Calculated properties

1. Ca2 Mn3 O16 Re1 (Cm): GAM (remark: doubtful: it includes the strain energy of another functional's geometry) alloy formation enthalpy from the P-3m1 parent compounds CaMn₂O₈ and CaRe₂O₈ 0.435 meV per atom
2. Ca1 Mn1 O8 Re1 (Cm): HSE06+D3(BJ) (remark: doubtful: it includes the strain energy of another functional's geometry) alloy formation enthalpy from the P-3m1 parent compounds CaMn₂O₈ and CaRe₂O₈ -2.204 meV per atom
3. Ca2 Mn1 O16 Re3 (Cm): GAM (remark: doubtful: it includes the strain energy of another functional's geometry) alloy formation enthalpy from the P-3m1 parent compounds CaMn₂O₈ and CaRe₂O₈ 0.021 meV per atom